DFT results

Task: estimate the PBE+U result for Gd2Rh12Sb7 [P-3].
Answer: unit cell dimension a 10.52 Å and c-axis length 4.082 Å

Q: What does r2SCAN give for cubic ZrO2?
A: The unit cell dimension a is 5.092 Å, the theoretical density is 6.199 g/cm3, the average nearest-neighbor distance is 2.205 Å and the closest interatomic contact involving zirconium is 2.205 Å.
When ZrO2 (Fm-3m) is measured, a = 5.07 Å (fluorite) and the density is 6.09 g/cm³ (cubic, theoretical (fully dense)).